shorted thin-film capacitor of wurtzite-structured Al₀.₆₇Sc₀.₃₃N(0001) with Ti-terminated TiN(111) as top and bottom electrodes, 8 cation planes thick, ordered alloy with zigzag chains of the rarer cation, rock-salt TiN strained to fit the film, single domain, with 1/3 F added for each outermost cation at its top interface, polarized toward the top interface by LDA on r2SCAN+rVV10 geometries (remark: not checked against measurements; the electrode is strained by up to 5.6%) → out-of-plane electric field in the film (negative when opposite to the polarization) 3.2 MV/cm
bare Mo(110), band of the in-plane vibration of H bonded to three Mo (the highest in wavenumber of 3 such; one mode per cell) at the reacting site before the step SiH2* → SiH* + H* (earlier: SiH4 dissociates at its bond to H, then the fragment gives H to the face), 1.1 nm² cell by GGA-PBEsol (remark: not checked against measurements) → IR intensity per cell with the field normal to the surface 0.1 km/mol
α-quartz silicon dioxide in No. 154, S atom occupying an O lattice site adjacent to a Zr atom occupying a Si lattice site (S_O–Zr_Si), charge +1, spin 1/2, about C1 symmetry, nucleus: O with 2 Si at 1.60 to 1.62 Å, 3.05 Å from the atom with the most spin, the higher in isotropic coupling's size of 2 such by PBEsol on HSE06 geometries → Fermi contact hyperfine coupling a_iso of ¹⁷O -0.86 MHz, ¹⁷O anisotropic HFCC A_aniso (A∥ = A_iso + 2A_aniso) -5.50 MHz, ¹⁷O CQ -4.96 MHz, local spin population from Voronoi analysis 0.033 electrons
amorphous Ga-Zn-O with Ga:Zn = 1:5, Zn atom (bonded to 3 O; 3.50 Å from the defect) at an O vacancy holding two H (charge +2; as one H on metal and a hydroxyl; the missing O was bonded to 1 Ga and 3 Zn; nearest metals Ga at 1.8 Å, Zn at 1.9 Å, Zn at 2.5 Å, Ga at 3.2 Å and Zn at 3.2 Å) by HSE06 on r2SCAN geometries (remark: such values missed their lab check; a learned potential made the glass) → electric quadrupole interaction constant C_Q(⁶⁷Zn) 58.3 MHz
gallium(III) phosphide, Te atom occupying a P lattice site adjacent to a Zn atom occupying a Ga lattice site (Te_P–Zn_Ga), charge 0, atom: Te with 3 Ga at 2.61 Å and 1 Zn at 2.65 Å, part of the defect by r²SCAN → ground-state Bader charge of Te -0.49 e
rutile germania in No. 136, W atom occupying a Ge lattice site (W_Ge), net spin 1 μB at charge +1 and 2 μB at charge 0 by HSE → generalized coordinate change ΔQ, charge states +1/0 0.85 amu^½ Å, largest shift in atomic position between the relaxed +1 and 0 charge states 0.05 angstrom
baddeleyite (zirconium dioxide), La atom occupying a Zr lattice site adjacent to an Y atom occupying a Zr lattice site (La_Zr–Y_Zr), charge -1, spin 1/2, about C1 symmetry, nucleus: Zr with 7 O at 2.04 to 2.34 Å, 4.02 Å from the atom with the most spin by DD-PBE0 on HSE06 geometries (remark: this charge is never the stable one) → e²qQ/h (⁹¹Zr) 30.1 MHz, local spin population from Voronoi analysis 0.006 electrons
hafnium orthosilicate in No. 141, La atom occupying a Hf lattice site adjacent to a Ti atom occupying a Hf lattice site (La_Hf–Ti_Hf), charge -1, atom: O with 1 Si at 1.62 Å, 1 Ti at 2.03 Å and 1 La at 2.34 Å, 2.0 Å from the defect by HSE06 ΔSCF on r2SCAN geometries (remark: such values missed their lab check) → O 1s core-level shift relative to the perfect crystal -0.67 eV
carbon in No. 227, substitutional Al dopant adjacent to a substitutional N dopant (Al_C–N_C), charge -1, spin 1/2, about Cs symmetry, nucleus: C with 4 C at 1.49 to 1.55 Å, 1.49 Å from the atom with the most spin, mean of 2 alike by DD-PBE0 on HSE06 geometries → A_iso(¹³C) -23.2 MHz, axial component b of the carbon-13 hyperfine tensor (A∥ = a + 2b) 0.99 MHz, local spin population from Voronoi analysis 0.000 electrons
Ge dangling bond back-bonded to three Ge atoms near the GeO₂/Ge(001) interface, 1.5 Å into the Ge from interface 2, total charge 0, reaction: Ge• + NH3 → Ge-NH2 + H by RPBE (remark: one path at one site in one model; the bonds that change differ from those named; the released atom ends up bonded, not free; an end point may not be fully relaxed; may include a change elsewhere in the stack; not checked against measurements) → energy of the transition state relative to the final state 0.90 eV
a single V adatom on Ir(111) by GGA-PBEsol (remark: the same calculation in r2SCAN+rVV10 missed its lab check on metal adatoms) → E_ads (vs. isolated atom, negative = bound) -6.076 eV
amorphous Ga-Zn oxide (Ga:Zn = 5:1), Ga atom (with a share of the trapped electrons; neighbours O at 1.84, 1.89 and 1.92 Å; nearest metal Ga at 2.38 Å; 2.28 Å from the defect) at interstitial H (charge -1; as a hydroxyl; nearest metals Ga at 2.3 Å, Ga at 2.4 Å, Ga at 2.6 Å, Ga at 2.7 Å and Zn at 3.1 Å) by r²SCAN (remark: such values missed their lab check; a learned potential made the glass; metals trap two of the electrons) → ⁷¹Ga NMR quadrupolar coupling parameter C_Q -28.5 MHz, quadrupole asymmetry parameter η 0.52
hydroxylated α-Al₂O₃(0001) surface bearing 15.3 bridging OH per nm², reaction O-AlMeCl* + H2O2 → O-AlCl(OMe)* + H2O (oxidant's insertion; following O-H* + AlMe2Cl → O-AlMeCl* + CH4; the grafted Al is bonded to one O and two OH of the surface), 1.37 nm² cell by r2SCAN+rVV10 (remark: a structure isn't fully relaxed; charges from the smooth valence density) → atoms-in-molecules (Bader) charge on the reacting aluminum in the activated complex 2.48 e, atoms-in-molecules (Bader) charge on the reacting carbon in the activated complex -0.36 e, atoms-in-molecules (Bader) charge on the reacting hydrogen in the activated complex 0.67 e
Ta/Ni(111) (single adatom, 1.5% biaxial tensile strain) by RPBE → shortest interatomic distance to Ni at the top of the lowest hopping barrier 2.24 angstrom, saddle-point height over the outermost atom of the clean surface, lowest-energy hopping path 1.65 angstrom, q_Bader at the saddle point of the easiest hop 0.81 e, abs(μ_spin) on the adatom (Hirshfeld, easiest-hop saddle) 0.28 Bohr magnetons
baddeleyite-type hafnia, Sc atom occupying a Hf lattice site (Sc_Hf), charge +1, spin 1, about C1 symmetry, nucleus: O with 2 Hf at 2.04 to 2.07 Å and 1 Sc at 2.16 Å, 2.56 Å from the atom with the most spin by HSE (remark: a lower, rearranged state exists) → l = 1 component of the spin population in the atom's PAW sphere 0.078 electrons
niobium nitride Nb₄N₃ in No. 139, Li atom occupying a Nb lattice site (Li_Nb), the lowest of the inequivalent sites by r²SCAN → QTAIM atomic charge q(Li) 0.88 e, magnetic moment on the Li atom 0 Bohr magnetons, defect relaxation volume -2.8 Å3, shortest Li-N interatomic distance 2.15 angstrom
anatase TiO2 with 2 La for Ti and 1 W for Ti in 16 formula units, lowest arrangement found, stress-free, space group P1, the ideal anatase cell's axes a ≤ b by r2SCAN+rVV10 (remark: not checked against measurements; the cell is polar, so this may be a frozen ferroelectric's response; includes local shifts around the defects) → polarization P from ionic displacements and formal charges 4.7 μC cm⁻²
the first intermediate in the aqueous cleavage of the Si-Si bond of SiHF-Si on an edge of a ten-atom cage cut from silicon and capped with H, as on a (100) face (a cluster model of silicon) by NH2O⁻, 3 further explicit waters, etchant at 1 mol/L, associative path; at this point: adduct by B3LYP-D4/C-PCM → length of the Si–Si bond to the leaving group 2.367 angstrom, new-bond length d(Si–O) 1.867 angstrom, bond angle between the newly attached and departing groups 87 degrees
rutile (titania), Ni atom occupying a Ti lattice site (Ni_Ti), net spin 1 μB at charge -1 and 2 μB at charge -2 by DD-r2SCAN (remark: depends on the cell's size; such values missed their lab check) → photon energy of vertical emission on electron capture at charge -1, if radiative 1.47 eV
arsenic-doped diamond (Fd-3m, 1.56% of C sites substituted, 2.8×10²¹ cm⁻³), periodic array of neutral dopants, at the undoped r2SCAN lattice, no spin-orbit coupling by HSE06 on r2SCAN geometries (remark: not checked against measurements; the Fermi level is uncertain) → εF − εc 0.419 eV
GeH₂(OH)–SiH₃ + H2O (aqueous Ge–Si cleavage assisted by NH₃, SiGe cluster model), 3 further explicit waters, etchant at 1 mol/L, direct path with no adduct by ωB97M-V/SMD//B3LYP-D4 (remark: this method missed its lab check; the change with temperature is unreliable; ωB97M-V's barriers for Ge and SiGe are far above those from measured etch rates) → maximum Gibbs energy rise from the reactants or any minimum to a later transition state at 80 °C 134.9 kJ/mol, log10 of the reaction rate per bond in 1/s from the Eyring equation at 80 °C with 1 M etchant -7.1
HfZrO4 in Pc, Y on Zr's site next to Y on Zr's site, polar orthorhombic phase, Hf and Zr in alternate (001) planes, charge -1, spin 1/2, about C1 symmetry, nucleus: Hf with 7 O at 2.05 to 2.21 Å, 2.17 Å from the atom with the most spin by HSE (remark: this charge is never the stable one) → local spin population from Voronoi analysis -0.016 electrons, Ns↑ − Ns↓ in the atom's PAW sphere -0.001 electrons, l = 1 component of the spin population in the atom's PAW sphere -0.001 electrons, d-projected spin magnetization within the atom's PAW sphere -0.016 electrons
Si–O bond cleavage in the low-k organosilicate cluster model Si(CH₃)₂(OH)–OSiH₃ by HF₂⁻ with NH₄⁺ in aqueous solution, 3 further explicit waters, etchant at 1 mol/L, its parts already together, associative path by r2SCAN-D4/SMD//B3LYP-D4 (remark: this method missed its lab check; in ωB97M-V/SMD it lies below a neighboring minimum, so is no barrier from that side) → Gibbs free energy of TS2 (Si–O bond cleavage with H transfer) relative to the separated reactants at 25 °C 66.0 kJ/mol
Be-Hf co-doped wurtzite GaN with 16.7% Be and 16.7% Hf on the cation sites, stress-free, one quasi-random Ga32Be8Hf8N48 cell, single domain by r2SCAN+rVV10 (remark: not checked against measurements) → piezoelectric modulus e33 1.90 C m⁻², piezoelectric modulus e31 -0.52 C m⁻², piezoelectric modulus e15 -0.19 C m⁻², e31,f piezoelectric coefficient of a substrate-clamped film -1.34 C m⁻²